DFT results

r2SCAN meta-GGA gives Mn3CoAs2 in P-4m2 a number of electrons in occupied 3d states per Mn atom of 5.6, a normalized first moment of the occupied Mn 3d projected density of states about E_F of -3.59 eV, a number of electrons in occupied 3d states per Co atom of 7.9, a normalized first moment of the occupied Co 3d projected density of states about E_F of -2.48 eV, a number of electrons in occupied 4s states per As atom of 1.7 and a normalized first moment of the occupied As 4s projected density of states about E_F of -12.55 eV.
r2SCAN meta-GGA gives MgTiPd2Sb2 in #122 a number of electrons in occupied 3d states per Ti atom of 2.8, a centroid of the occupied Ti 3d PDOS (E_VBM = 0) of -2.07 eV, a number of electrons in occupied 4d states per Pd atom of 9.3, a centroid of the occupied Pd 4d PDOS (E_VBM = 0) of -4.19 eV, a number of electrons in occupied 5s states per Sb atom of 1.6 and a centroid of the occupied Sb 5s PDOS (E_VBM = 0) of -10.09 eV.
r²SCAN+rVV10 predicts that Y8Sn3SbTe4 in #166 has a number of electrons in occupied 5p states per Te atom of 4.6 and a normalized first moment of the occupied Te 5p projected density of states about E_F of -4.00 eV.
r2SCAN meta-GGA predicts that CoPdAs4 in P2/m has a number of electrons in occupied 4p states per As atom of 3.4 and a normalized first moment of the occupied As 4p projected density of states about E_F of -3.54 eV.
r2SCAN meta-GGA gives BiMgO2F in P4mm a number of electrons in occupied 6s states per Bi atom of 1.7, a centroid of the occupied Bi 6s PDOS (E_VBM = 0) of -7.72 eV, a number of electrons in occupied 6p states per Bi atom of 1.4, a centroid of the occupied Bi 6p PDOS (E_VBM = 0) of -2.83 eV, a number of electrons in occupied 2p states per O atom of 5.2 and a centroid of the occupied O 2p PDOS (E_VBM = 0) of -1.82 eV.
r²SCAN+rVV10 gives Y4Te3Se in #166 a number of electrons in occupied 4d states per Y atom of 2.3, a number of electrons in occupied 5s states per Te atom of 1.6, a normalized first moment of the occupied Te 5s projected density of states about E_F of -12.95 eV, a number of electrons in occupied 5p states per Te atom of 4.5, a normalized first moment of the occupied Te 5p projected density of states about E_F of -4.61 eV and a number of electrons in occupied 4p states per Se atom of 4.5.
r2SCAN meta-GGA predicts that ZrNiRuIn in #216 has a number of electrons in occupied 4d states per Zr atom of 3.0, a normalized first moment of the occupied Zr 4d projected density of states about E_F of -2.75 eV, a number of electrons in occupied 3d states per Ni atom of 8.8, a normalized first moment of the occupied Ni 3d projected density of states about E_F of -2.35 eV, a number of electrons in occupied 4d states per Ru atom of 7.5 and a normalized first moment of the occupied Ru 4d projected density of states about E_F of -2.28 eV.
r2SCAN meta-GGA predicts that LaNi5Al7 in #44 has a number of electrons in occupied 5d states per La atom of 2.8, a normalized first moment of the occupied La 5d projected density of states about E_F of -2.62 eV, a number of electrons in occupied 4f states per La atom of 0.2, a normalized first moment of the occupied La 4f projected density of states about E_F of -1.91 eV, a number of electrons in occupied 3d states per Ni atom of 8.9 and a normalized first moment of the occupied Ni 3d projected density of states about E_F of -2.01 eV.
r2SCAN meta-GGA gives Li2B2Se5 in C2/c a number of electrons in occupied 2p states per B atom of 2.4, a number of electrons in occupied 4p states per Se atom of 4.4 and a centroid of the occupied Se 4p PDOS (E_VBM = 0) of -2.80 eV.
r²SCAN+rVV10 predicts that Tl2Zr(BO3)2 in #166 has a number of electrons in occupied 2p states per B atom of 1.0, a centroid of the occupied B 2p PDOS (E_VBM = 0) of -4.69 eV, a number of electrons in occupied 2p states per O atom of 4.9 and a centroid of the occupied O 2p PDOS (E_VBM = 0) of -2.93 eV.
r2SCAN meta-GGA gives MgPd14Pt in #123 a number of electrons in occupied 4d states per Pd atom of 9.3, a normalized first moment of the occupied Pd 4d projected density of states about E_F of -2.57 eV, a number of electrons in occupied 5d states per Pt atom of 8.9 and a normalized first moment of the occupied Pt 5d projected density of states about E_F of -3.04 eV.
r2SCAN meta-GGA predicts that Y3ZnGe3 in C2/m has a number of electrons in occupied 4p states per Ge atom of 3.1 and a normalized first moment of the occupied Ge 4p projected density of states about E_F of -2.83 eV.
r²SCAN+rVV10 gives Ba2GaAmSe5 in P-1 a number of electrons in occupied 5p states per Ba atom of 6.0, a normalized first moment of the occupied Ba 5p projected density of states about E_F of -12.90 eV, a number of electrons in occupied 4s states per Ga atom of 1.0, a normalized first moment of the occupied Ga 4s projected density of states about E_F of -7.63 eV, a number of electrons in occupied 4p states per Ga atom of 1.8 and a number of electrons in occupied 6d states per Am atom of 2.0.
r2SCAN meta-GGA gives pyrochlore Eu2Ru2O7 a number of electrons in occupied 2p states per O atom of 4.8 and a normalized first moment of the occupied O 2p projected density of states about E_F of -4.16 eV.
r2SCAN meta-GGA predicts that LaZrAsO in P4/nmm has a number of electrons in occupied 4s states per As atom of 1.6, a normalized first moment of the occupied As 4s projected density of states about E_F of -11.02 eV, a number of electrons in occupied 4p states per As atom of 3.8, a normalized first moment of the occupied As 4p projected density of states about E_F of -2.96 eV, a number of electrons in occupied 2p states per O atom of 4.7 and a normalized first moment of the occupied O 2p projected density of states about E_F of -4.16 eV.
r²SCAN+rVV10 predicts that FrYS2 in #166 has a number of electrons in occupied 4d states per Y atom of 1.7, a number of electrons in occupied 3p states per S atom of 5.0 and a centroid of the occupied S 3p PDOS (E_VBM = 0) of -1.35 eV.
r2SCAN meta-GGA gives Bi2PdAuO6 in #14 a number of electrons in occupied 6s states per Bi atom of 1.8, a centroid of the occupied Bi 6s PDOS (E_VBM = 0) of -9.20 eV, a number of electrons in occupied 6p states per Bi atom of 1.3, a centroid of the occupied Bi 6p PDOS (E_VBM = 0) of -4.36 eV, a number of electrons in occupied 4d states per Pd atom of 8.2 and a centroid of the occupied Pd 4d PDOS (E_VBM = 0) of -3.42 eV.
r2SCAN meta-GGA predicts that Ti3TaRu2 in P4/mmm has a number of electrons in occupied 3d states per Ti atom of 2.8, a normalized first moment of the occupied Ti 3d projected density of states about E_F of -2.12 eV, a number of electrons in occupied 5d states per Ta atom of 4.1, a normalized first moment of the occupied Ta 5d projected density of states about E_F of -1.76 eV, a number of electrons in occupied 4d states per Ru atom of 7.4 and a normalized first moment of the occupied Ru 4d projected density of states about E_F of -2.84 eV.
r²SCAN+rVV10 predicts that La6As5S in C2/m has a number of electrons in occupied 5d states per La atom of 1.9, a number of electrons in occupied 4f states per La atom of 0.2, a normalized first moment of the occupied La 4f projected density of states about E_F of -2.00 eV, a number of electrons in occupied 4s states per As atom of 1.5, a normalized first moment of the occupied As 4s projected density of states about E_F of -10.22 eV and a number of electrons in occupied 4p states per As atom of 3.8.
r2SCAN meta-GGA gives Ca3Pt4Ga7 in #12 a number of electrons in occupied 5d states per Pt atom of 9.1, a normalized first moment of the occupied Pt 5d projected density of states about E_F of -3.61 eV, a number of electrons in occupied 4s states per Ga atom of 1.2, a normalized first moment of the occupied Ga 4s projected density of states about E_F of -6.58 eV, a number of electrons in occupied 4p states per Ga atom of 2.3 and a normalized first moment of the occupied Ga 4p projected density of states about E_F of -3.48 eV.
r²SCAN+rVV10 gives C2H12MoN6O4 in #11 a number of electrons in occupied 2p states per N atom of 4.2, a centroid of the occupied N 2p PDOS (E_VBM = 0) of -4.74 eV, a number of electrons in occupied 1s states per H atom of 0.5 and a centroid of the occupied H 1s PDOS (E_VBM = 0) of -7.08 eV.
r2SCAN meta-GGA gives Sc3InSe in #11 a number of electrons in occupied 4p states per Se atom of 4.7 and a normalized first moment of the occupied Se 4p projected density of states about E_F of -5.22 eV.
r2SCAN meta-GGA predicts that YScNi2Ga2 in #164 has a number of electrons in occupied 4s states per Ga atom of 1.2, a normalized first moment of the occupied Ga 4s projected density of states about E_F of -6.63 eV, a number of electrons in occupied 4p states per Ga atom of 2.6 and a normalized first moment of the occupied Ga 4p projected density of states about E_F of -2.33 eV.
r2SCAN meta-GGA gives Mn4Se3S2 in #12 a number of electrons in occupied 3d states per Mn atom of 5.3, a normalized first moment of the occupied Mn 3d projected density of states about E_F of -3.51 eV, a number of electrons in occupied 4p states per Se atom of 4.9, a normalized first moment of the occupied Se 4p projected density of states about E_F of -3.40 eV, a number of electrons in occupied 3p states per S atom of 4.9 and a normalized first moment of the occupied S 3p projected density of states about E_F of -3.41 eV.
r2SCAN meta-GGA predicts that La3IrPd in #2 has a number of electrons in occupied 4d states per Pd atom of 9.2 and a normalized first moment of the occupied Pd 4d projected density of states about E_F of -3.33 eV.
r²SCAN+U gives K2UCl4F2 in #2 a number of electrons in occupied 3p states per Cl atom of 5.5, a centroid of the occupied Cl 3p PDOS (E_VBM = 0) of -2.62 eV, a number of electrons in occupied 2p states per F atom of 5.4 and a centroid of the occupied F 2p PDOS (E_VBM = 0) of -4.91 eV.
r²SCAN+rVV10 gives C11H7ClFN3O in #9 a number of electrons in occupied 2p states per N atom of 3.5, a centroid of the occupied N 2p PDOS (E_VBM = 0) of -4.80 eV, a number of electrons in occupied 3p states per Cl atom of 5.0, a centroid of the occupied Cl 3p PDOS (E_VBM = 0) of -3.57 eV, a number of electrons in occupied 2p states per F atom of 5.3 and a centroid of the occupied F 2p PDOS (E_VBM = 0) of -5.98 eV.
r2SCAN meta-GGA gives MgV2Ir3Sb3 in #9 a number of electrons in occupied 5p states per Sb atom of 3.7 and a centroid of the occupied Sb 5p PDOS (E_VBM = 0) of -3.92 eV.
r2SCAN meta-GGA gives Li4GdBiO6 in C2 a number of electrons in occupied 6p states per Bi atom of 1.1, a centroid of the occupied Bi 6p PDOS (E_VBM = 0) of -3.67 eV, a number of electrons in occupied 2p states per O atom of 5.1 and a centroid of the occupied O 2p PDOS (E_VBM = 0) of -1.55 eV.
r2SCAN meta-GGA gives TiNbZnIn in #47 a number of electrons in occupied 3d states per Ti atom of 2.9, a normalized first moment of the occupied Ti 3d projected density of states about E_F of -1.37 eV, a number of electrons in occupied 4d states per Nb atom of 4.6, a normalized first moment of the occupied Nb 4d projected density of states about E_F of -1.69 eV, a number of electrons in occupied 3d states per Zn atom of 9.9 and a normalized first moment of the occupied Zn 3d projected density of states about E_F of -7.29 eV.
r2SCAN meta-GGA predicts that Sc2InAl in Pmmm has a number of electrons in occupied 3d states per Sc atom of 1.9, a normalized first moment of the occupied Sc 3d projected density of states about E_F of -1.53 eV, a number of electrons in occupied 5s states per In atom of 1.1, a normalized first moment of the occupied In 5s projected density of states about E_F of -6.07 eV, a number of electrons in occupied 5p states per In atom of 2.5 and a normalized first moment of the occupied In 5p projected density of states about E_F of -2.61 eV.
r2SCAN meta-GGA predicts that YCmS3 in Cmcm has a number of electrons in occupied 4d states per Y atom of 1.7, a per-atom curium 6d orbital population (occupied states) of 1.8, a per-atom curium 5f orbital population (occupied states) of 7.1, a center of gravity of occupied Cm 5f states relative to the valence band edge E_v of -2.72 eV, a number of electrons in occupied 3p states per S atom of 4.7 and a centroid of the occupied S 3p PDOS (E_VBM = 0) of -2.23 eV.